Fe3Co2Ni7 intermetallic [P-4m2]
functional: GGA-PBEsol
ΔHf: -0.07 eV per atom

stannite Cu2CdSnS4 [I-42m]
functional: SevenNet-l3i5 (machine-learned potential)
ΔHf: -0.42 eV per atom

MnNiSeTe [P3m1]
functional: GGA-PBE
ΔHf: -0.19 eV per atom

Sr3Rh2O7 [I4/mmm]
functional: MACE-MPA-0 (machine-learned potential)
ΔHf: -1.93 eV per atom

yttrium lanthanum oxide (Y3LaO6) [R3]
functional: rSCAN
remark: doubtful: it includes the strain energy of another functional's geometry
ΔHf: -3.85 eV per atom

tin zinc oxide (Sn2ZnO3) [P4/nmm]
functional: LDA
remark: doubtful: it includes the strain energy of another functional's geometry
ΔHf: -1.44 eV per atom

Lu6Ni8Zn15 intermetallic [Fm-3m]
functional: GGA-PBE
ΔHf: -0.35 eV per atom

tantalum aluminum carbide (Ta3Al3C5) [P63/mmc]
functional: BLYP
remark: doubtful: it includes the strain energy of another functional's geometry
ΔHf: -0.45 eV per atom